Computed values

- L12 VPt3: DFT (LDA) (remark: doubtful) average electron speed at the Fermi level 2.471 10⁵ m/s
- Si (R-3m): DFT-PBEsol (remark: doubtful) average electron speed at the Fermi level 14.71 10⁵ m/s
- L10 AuCu, +1.6% strain along [110], no Poisson relaxation: TPSS (remark: doubtful) average electron speed at the Fermi level 9.501 10⁵ m/s
- tetragonal CsO2: optB88-vdW average electron speed at the Fermi level 0.957 10⁵ m/s
- VPd3 (Pm-3m), ε_[001] = +1.5%, uniaxial: BEEF-vdW (remark: doubtful) average electron speed at the Fermi level 2.115 10⁵ m/s
- VZrInAl (P4mm): MVS (remark: doubtful) average electron speed at the Fermi level 3.222 10⁵ m/s
- Sc2ZrPd (P4/mmm), (001) plane strained biaxially by -0.5%: DFT-r2SCAN average electron speed at the Fermi level 3.077 10⁵ m/s, strain-induced change in total energy 0.395 meV atom⁻¹, average in-plane stress (tensile positive) -0.659 GPa
- Ni2MnGa (I4/mmm), under 5 GPa: DFT-PBEsol average electron speed at the Fermi level 4.198 10⁵ m/s, maximum site-projected spin moment 3.154 μB, spin-orbit-induced magnetic anisotropy energy (positive for an easy axis) -0.117 meV atom⁻¹, Ku -1.656 MJ/m³, mL (most magnetic element) 0.024 μB [measured: Ni2MnGa (L2_1, Fm-3m) at ambient pressure: ordered moment = 3.86 μB (for Mn); Ni2MnGa (tetragonal martensite) at ambient pressure: magnetic anisotropy constant = 0.117 MJ/m³ (single crystal, below 276 K)]
- WCo2Ni (P4/mmm), +1.2% uniaxial strain along [001]: DFT-r2SCAN average electron speed at the Fermi level 2.501 10⁵ m/s, strain-induced change in total energy 1.352 meV atom⁻¹, axial stress under uniaxial loading (tensile positive) 3.210 GPa
- B2 MnPd (Pm-3m): WC (remark: not the ground state; doubtful) average electron speed at the Fermi level 4.930 10⁵ m/s
- ZnIr2Ge (Fm-3m): GW (G0W0 from PBEsol) (remark: doubtful) average electron speed at the Fermi level 3.726 10⁵ m/s
- Si2BGe (C2/m): LDA (VWN) average electron speed at the Fermi level 8.398 10⁵ m/s